Simulation summary

Calculations on CsAuTeSe2 (C2/c) with DFT-r2SCAN yield a conduction-band effective mass of 0.40 m0. Calculations on AlSb3Nb4O16 (P1) with DFT-HSE06 (remark: doubtful: the cell isn't fully relaxed) yield a conduction-band effective mass of 1.21 m0. With DFT-PBEsol, we obtain for Hg2Cd5S6Se (No. 44) (remark: doubtful: the gap is so narrow that the bands may be inverted) a conduction-band effective mass of 0.05 m0. With DFT-r2SCAN, we obtain for ZrIrBi (F-43m) a conduction-band effective mass of 0.08 m0. With DFT (LDA), we obtain for Tl4H2SeSBr2 (Pm) a conduction-band effective mass of 0.24 m0. Calculations on Ba2Se2S (P-1) with DFT-r2SCAN yield a conduction-band effective mass of 0.43 m0. With DFT-r2SCAN, we obtain for ordered In0.2Ga0.8P0.8Sb0.2 (No. 160) (remark: doubtful: the gap is so narrow that the bands may be inverted) a conduction-band effective mass of 0.16 m0. Calculations on AlLaTe2 (No. 6) with DFT (LDA) yield a conduction-band effective mass of 0.36 m0. Calculations on PtTiHfS6 (No. 156) with r2SCAN+rVV10+SOC yield a conduction-band effective mass of 0.95 m0. With SCAN+rVV10, we obtain for InAuI4 (No. 82) a conduction-band effective mass of 0.32 m0. With MGGAC, we obtain for Ga2AlAg3S6 (No. 157) a conduction-band effective mass of 0.42 m0. With GLLB-SC, we obtain for Sr2NBr (No. 160) a conduction-band effective mass of 0.31 m0. With r2SCAN+D4, we obtain for Ag2ZnSiS4 (Pmn21) a conduction-band effective mass of 0.23 m0. With optB88-vdW, we obtain for Pb4ZnS3Se2 (I4mm) a conduction-band effective mass of 0.22 m0. With DFT-HSE06, we obtain for CsAu2Cl2I (P21/m) a conduction-band effective mass of 0.52 m0. With TASK, we obtain for MoCs2OF5 (No. 107) (remark: doubtful) a conduction-band effective mass of 8.75 m0.